Simulation summary

With HSE06 on r2SCAN geometries, we obtain for the O PKA in InGaZnO4 (layered, Ga/Zn-ordered structure, axes b < a < c, bonded to 3 In and 1 Zn, 182-atom cell at 0 K, kicked along [0.04 1 0.49], 31° from pointing at a bonded neighbour, on a line that passes 1.1 Å from the O atom 2.6 Å ahead, one trajectory after a recoil of 20.6 eV) (remark: not checked against measurements; may be off, as a trajectory didn't conserve energy well) a potential energy over the perfect crystal's (at the trajectory's highest frame) of 15.54 eV.